DFT results

| compound | functional | remark | ε(0) |
|---|---|---|---|
| glassy germanium-arsenic-antimony-selenium (9 at.% Ge, 5 at.% As, 5 at.% Sb and 81 at.% Se) | r²SCAN | a learned potential made the glass | 9.74 |
| amorphous Ge34As21Se45 | r²SCAN | a learned potential made the glass | 13.1 |